First-principles data

compound & symmetry & system & theory & remark & result \\
\hline
tetragonal bilayer calcium ruthenate (Ca3Ru2O7) & I4/mmm, No. 139 & - & DFT (PBEsol) & - & density of states within about 0.4 eV of the Fermi level 0.439 states/eV per atom; spin polarisation near the Fermi level -17.10 % \\
orthorhombic SnSi11 & C222, No. 21 & +1.6% biaxial strain in the (001) plane, other dimensions held & DFT (PBEsol) & - & density of states within about 0.4 eV of the Fermi level 0.371 states/eV per atom; mean in-plane stress, positive in tension 3.843 GPa \\
rhombohedral Ti6VC2N5 & R3m, No. 160 & +1.5% biaxial strain in the (0001) plane & DFT (PBE) & - & density of states within about 0.4 eV of the Fermi level 0.403 states/eV per atom \\
monoclinic FeZnSSe & Cm, No. 8 & +1.6% biaxial strain in the (001) plane & vdW-DF-cx & doubtful & density of states within about 0.4 eV of the Fermi level 0.720 states/eV per atom \\
orthorhombic TiRu3O8 & Immm, No. 71 & -0.8% biaxial strain in the (001) plane & revPBE & - & density of states within about 0.4 eV of the Fermi level 0.641 states/eV per atom \\
trigonal TaWS2Se2 & P3m1, No. 156 & -0.5% biaxial strain in the (0001) plane & r2SCAN+D3(BJ) & - & density of states within about 0.4 eV of the Fermi level 0.318 states/eV per atom; energy relative to the unstrained cell 0.908 meV/atom; mean in-plane stress, positive in tension -1.331 GPa \\
cubic copper aluminate (CuAl2O4) & Fd-3m, No. 227 & - & DFT (PBEsol) & doubtful & density of states within about 0.4 eV of the Fermi level 0.448 states/eV per atom; spin polarisation near the Fermi level -75.95 %; largest spin moment on one atom 0.635 μB \\
trigonal CoAg3Cu2Sn6 & P-3m1, No. 164 & +3% uniaxial strain along [11-20] & DFT (PBEsol) & - & density of states within about 0.4 eV of the Fermi level 0.465 states/eV per atom; energy relative to the unstrained cell 2.847 meV/atom; uniaxial stress, positive in tension 1.689 GPa \\
BaLaAg10 & Pmmm & - & DFT (PBEsol) & - & density of states within about 0.4 eV of the Fermi level 0.467 states/eV per atom \\
ZrTaAlC & P-6m2 & - & DFT (PBEsol) & - & density of states within about 0.4 eV of the Fermi level 0.342 states/eV per atom \\
orthorhombic MoAsI & Pnma, No. 62 & - & DFT-LDA & - & density of states within about 0.4 eV of the Fermi level 0.604 states/eV per atom \\
orthorhombic W2MoVS8 & Pmm2, No. 25 & +0.75% biaxial strain in the (010) plane & PBE+D3(BJ) & - & density of states within about 0.4 eV of the Fermi level 0.235 states/eV per atom; energy relative to the unstrained cell 1.560 meV/atom; mean in-plane stress, positive in tension 2.040 GPa \\